First-principles data

With ωB97X-D3(BJ), we obtain for the transition state of the gas-phase protolysis Rh(acac)(cod) + (CH3)2NNH2 → Rh(CH3N(CH3)NH)(cod) + Hacac (singlet path; Hacac: acetylacetone (enol), acac: acetylacetonate, cod: 1,5-cyclooctadiene) a H-O distance (forming bond) of 0.98 Å and a H-O Mayer bond order (forming bond) of 0.88. Calculations on the transition state of the gas-phase protolysis Co(acac)2 + HI → Co(acac)I + Hacac (quartet path; Hacac: acetylacetone (enol), acac: acetylacetonate) with ωB97X-D3(BJ) yield a H-O distance (forming bond) of 1.11 Å and a H-O Mayer bond order (forming bond) of 0.56. Calculations on the gas-phase TS for protolytic formation of Ta(CH3O)4I from Ta(CH3O)5 and HI with release of CH3OH (singlet pathway) with ωB97X-D3(BJ) yield a H-O distance (forming bond) of 1.60 Å and a H-O Mayer bond order (forming bond) of 0.12. With ωB97X-D3(BJ), we obtain for the transition state of the gas-phase silylation Rh(acac)(cod) + SiHCl3 → Rh(SiCl3)(cod) + Hacac (singlet path, step 1 of 2; Hacac: acetylacetone (enol), acac: acetylacetonate, cod: 1,5-cyclooctadiene) a H-O distance (bond that the reaction forms) of 2.40 Å and a H-O Mayer bond order (bond that the reaction forms) of 0.00. Calculations on the transition state of the gas-phase protolysis Pt(acac)2 + CH3CH(CH3)OH → Pt(CH3CH(CH3)O)(acac) + Hacac (singlet path; Hacac: acetylacetone (enol), acac: acetylacetonate) with ωB97X-D3(BJ) yield a H-O distance (forming bond) of 1.11 Å and a H-O Mayer bond order (forming bond) of 0.60.